Calculated properties

Crystal  Symmetry  Functional  Result
tetragonal CaAg2GeS4  P-42m, #111  r2SCAN  energy of formation -0.8 eV/atom
tetragonal Mg2Zn3SeS4  I-4m2, #119  r2SCAN  electronic permittivity by r2SCAN 4.81